{"formula": "[Hf(C4H3O6)(OH)(H2O)3] in aqueous solution", "case": "capped octahedral, singlet, ligand bound by 1 alcohol O and 2 carboxyl O, protonated at alcohol O; ligand, in any protonation state: L-tartrate", "xc": "ωB97M-V/SMD//B3LYP-D4 with no outer waters", "HOMO energy [eV]": -9.598, "LUMO energy (may be a diffuse state) [eV]": 0.543, "continuum solvation energy [kJ/mol]": -331.2, "dipole moment [D]": 25.60}
{"formula": "aqueous [Cu(C2H3O2)(H2O)5]⁺ ion", "case": "octahedral, doublet, ligand bound by 1 carboxyl O; ligand, in any protonation state: acetate", "xc": "ωB97M-V/SMD//B3LYP-D4 with no outer waters", "HOMO energy [eV]": -10.464, "LUMO energy (may be a diffuse state) [eV]": -0.717, "continuum solvation energy [kJ/mol]": -318.6, "dipole moment (about the center of mass) [D]": 9.29}